## GeSi3 (space group P3m1), at 8 GPa
LDA results
atomic volume: 18.9 Å³ per atom

## zinc titanium fluoride ZnTiF6 (space group Fm-3m)
MS-PBEl results
atomic volume: 15.2 Å³ per atom

## titanium molybdenum germanide TiMoGe4 (space group Cmmm)
PBEsol results
atomic volume: 15.2 Å³ per atom

## Si3C (space group P-3m1)
HSE06 results
atomic volume: 14.6 Å³ per atom

## SrMgPt2Al intermetallic (space group I-4m2)
r²SCAN results
atomic volume: 20.5 Å³ per atom

## lithium copper arsenide Li2CuAs (space group P63/mmc)
LDA results
atomic volume: 14.1 Å³ per atom

## Hg3BeSe2Te2 (space group R3m)
HSE12 results
atomic volume: 29.1 Å³ per atom

## Ba3SiSe3SO (space group Cm)
r2SCAN+D3(BJ)-ATM results
atomic volume: 29.6 Å³ per atom